Computed values

PBE run on Li2PbSn (P4/mmm), uniaxial strain ∥ [110]: +3% finished: uniaxial stress, positive in tension = 1.468 GPa